With DFT-PBEsol, we obtain for Pb$_3$CdSeTe$_3$ (Pmmm) a wavenumber of the lowest-lying optical phonon at the Brillouin zone centre (negative if imaginary) of -33.44 cm-1.
With DFT-PBE, we obtain for alpha-NaAlH$_4$ ((001)-plane biaxial strain: -4.5%, cell clamped out of plane) a wavenumber of the lowest-lying optical phonon at the Brillouin zone centre (negative if imaginary) of 113.5 cm-1, an average high-frequency dielectric constant of 3.397, a long-wavelength refractive index n$_∞$ averaged over polarisation directions of 1.843 and a signed birefringence (n$_ε$ − n$_ω$) of 0.059.
With DFT-PBE, we obtain for Sr$_2$ZrRuO$_6$ (I4/m) a wavenumber of the lowest-lying optical phonon at the Brillouin zone centre (negative if imaginary) of -47.14 cm-1.
Calculations on a sheet of HgSiCSe with DFT-PBE yield a wavenumber of the lowest-lying optical phonon at the Brillouin zone centre (negative if imaginary) of 46.72 cm-1.
Calculations on PbMgSeTe (R3m) with PET-MAD-S 1.6 (machine-learned potential) yield a wavenumber of the lowest-lying optical phonon at the Brillouin zone centre (negative if imaginary) of 57.82 cm-1.
Calculations on Ti6BiSb (P-6m2) with SevenNet-l3i5 (machine-learned potential) yield a wavenumber of the lowest-lying optical phonon at the Brillouin zone centre (negative if imaginary) of 73.67 cm-1.
With DFT (r2SCAN), we obtain for MoAl (Cmmm) (+1.5% strain applied along the [100] axis) a wavenumber of the lowest-lying optical phonon at the Brillouin zone centre (negative if imaginary) of 105.3 cm-1.
With PET-OMat-S (machine-learned potential), we obtain for CrTi$_6$C$_4$Nb (P-6m2) a wavenumber of the lowest-lying optical phonon at the Brillouin zone centre (negative if imaginary) of 31.57 cm-1.
Calculations on Si$_3$C (R3m) (-1% strain applied along the [0001] axis) with GFN1-xTB (tight binding) (remark: doubtful: it relaxed to a cell whose proportions differ from the given one's by over 8%) yield a wavenumber of the lowest-lying optical phonon at the Brillouin zone centre (negative if imaginary) of 130.1 cm-1.
Calculations on VSiC$_2$ (P6$_3$mc) with PET-OMat-S (machine-learned potential) yield a wavenumber of the lowest-lying optical phonon at the Brillouin zone centre (negative if imaginary) of 100.3 cm-1.
Calculations on ZnGeN$_2$ (R3m) (under biaxial strain of -1.6% in the (0001) plane) with PW91 yield a wavenumber of the lowest-lying optical phonon at the Brillouin zone centre (negative if imaginary) of 112.5 cm-1.
Calculations on hexagonal WO$_3$ (P6/mmm) with DFT-PBEsol yield a wavenumber of the lowest-lying optical phonon at the Brillouin zone centre (negative if imaginary) of -266.7 cm-1 and an average high-frequency dielectric constant of 8.093. Experiment gives WO3 (P21/c) an electronic permittivity of 5 (300 K).
Calculations on La2Pt2GaAs (Imm2) with SevenNet-0 (machine-learned potential) yield a wavenumber of the lowest-lying optical phonon at the Brillouin zone centre (negative if imaginary) of 39.68 cm-1.
With PET-OMAD-S+D3(BJ) (machine-learned potential), we obtain for InSbS$_3$ (C2/m) a wavenumber of the lowest-lying optical phonon at the Brillouin zone centre (negative if imaginary) of 48.20 cm-1.
Calculations on sulvanite Cu3NbSe4 (P-43m) with DFT-PBE yield a wavenumber of the lowest-lying optical phonon at the Brillouin zone centre (negative if imaginary) of 72.16 cm-1 and an average high-frequency dielectric constant of 7.213.
With DFT-PBEsol, we obtain for wurtzite NiO (with the lattice vectors of ZnO) a wavenumber of the lowest-lying optical phonon at the Brillouin zone centre (negative if imaginary) of 71.66 cm-1.